{"formula": "clean Al(111)", "case": "ordered monolayer of the phosphonic acid C7H9O3P (R-PO(OH)2 → RPO3H* + ½ H2, R = benzyl), 3.63 molecules per nm², 1 per cell", "xc": "optB88-vdW on rev-vdW-DF2 geometries", "remark": "not checked against measurements; noisy by about 0.05 eV", "work function Φ of the uncoated substrate [eV]": 4.23}
{"formula": "bare Ti(0001)", "case": "ordered monolayer of the thiol C6H6S (R-SH → RS* + ½ H2, R = phenyl), 3.85 molecules per nm², 2 per cell", "xc": "optB88-vdW on rev-vdW-DF2 geometries", "remark": "not checked against measurements; r2SCAN+rVV10's magnetism here may be an artefact; noisy by about 0.05 eV", "work function Φ of the uncoated substrate [eV]": 4.58}
{"formula": "clean Ni(111)", "case": "ordered monolayer of the carboxylic acid C5H10O2 (R-COOH → RCOO* + ½ H2, R = butyl), 5.5 molecules per nm², 2 per cell", "xc": "optB88-vdW on rev-vdW-DF2 geometries", "remark": "not checked against measurements; noisy by about 0.05 eV", "work function Φ of the uncoated substrate [eV]": 5.38}
{"formula": "clean Rh(111)", "case": "ordered monolayer of the carboxylic acid C12H22O2 (R-COOH → RCOO* + ½ H2, R = undec-10-enyl), 4.02 molecules per nm², 1 per cell", "xc": "optB88-vdW on rev-vdW-DF2 geometries", "remark": "not checked against measurements; noisy by about 0.05 eV", "work function Φ of the uncoated substrate [eV]": 5.46}